DFT results

At the ωB97M-V/SMD//B3LYP-D4 level, the first transition state in the aqueous cleavage of the B-O bond of [B(OH)3-OSiH3]⁻ (a cluster model of borosilicate glass) by HF (3 further explicit waters, etchant at 1 mol/L, dissociative path; at this point: B-O breaks) shows a B-O Wiberg bond order (bond to the leaving group) of 0.35, an intrinsic atomic orbital charge on the central B of 0.91 e and an intrinsic atomic orbital charge on the leaving O of -0.84 e.